PET-OMat-S (machine-learned potential) run on PdNi3Ge2Si2 (space group Pm, #6) finished: E_f = -0.37 eV per atom
r²SCAN run on Hf2CSi (space group Pmmn) finished: E_f = -0.73 eV per atom
MACE-MPA-0 (machine-learned potential) run on Sr2TiTaO6 (space group P4/mmm, #123) finished: E_f = -3.20 eV per atom
MACE-MPA-0 (machine-learned potential) run on Co2Pt3PdSi3 (space group Amm2, #38) (remark: doubtful: it relaxed to a cell whose proportions differ from the given one's by over 8%) finished: E_f = -0.46 eV per atom
PET-OMAD-S (machine-learned potential) run on La2Rh2Li (space group P4/mbm, #127) finished: E_f = -0.56 eV per atom
PBE+D3(BJ) run on NaSrIn3P4 (space group P-43m, #215) (remark: doubtful: it includes the strain energy of another functional's geometry) finished: E_f = -0.29 eV per atom
SevenNet-0 (machine-learned potential) run on CuBr (space group P6_3/mmc, #194) finished: E_f = -0.32 eV per atom [experiment: CuBr (F-43m): formation enthalpy = -104.6 kJ/mol (298 K)]
rSCAN run on Pb2ZrTiO6 (space group I4mm, #107) (remark: doubtful: it includes the strain energy of another functional's geometry) finished: E_f = -2.62 eV per atom